{"formula": "Mn2IrAu", "sg": "#123", "xc": "MACE-MPA-0 (machine-learned potential)", "remark": "not the ground state", "enthalpy of formation [eV atom⁻¹]": -0.1}